Computed values

Crystal	Case	Theory	Remark	Isotropic ²⁷Al hyperfine coupling a [MHz]	Axial ²⁷Al hyperfine coupling b (A∥ = a + 2b) [MHz]
sapphire (aluminium oxide)	pair made of an oxygen interstitial and interstitial hydrogen (O_i–H_i), charge 0, spin 1/2, about C1 symmetry, nucleus: Al with 6 O at 1.82 to 2.04 Å, 2.31 Å from the atom with the most spin	HSE06	this charge is never the stable one; the isotropic part lacks core polarization	-13.0	0.76